Calculated properties

| compound | system | method | remark | result |
|---|---|---|---|---|
| amorphous InGaZnO4 surface bearing 6.9 OH groups per nm² | reaction O-H* + SiH3(NiPr2) → O-SiH3* + HNiPr2 (first ligand exchange), slab model with a 1.16 nm² lateral cell | r²SCAN+rVV10 | one patch of a glass that a learned potential made | zero-point correction to the activation barrier (from the adsorbed state) 0.02 eV; zero-point correction to the transition-state energy (relative to the separated reactants) 0.04 eV; zero-point correction to the adsorption energy before reaction 0.02 eV; zero-point correction to the reaction energy (from the separated reactants to the separated products) 0.04 eV |
| A-lanthanum(III) oxide | Al in an interstitial position, chemical potentials referenced to the elemental phases | r²SCAN with HSE06 band edges | a lower state may be missing; not checked against measurements | formation energy with Fermi level in mid gap -0.43 eV; most stable charge with Fermi level in mid gap 3 e |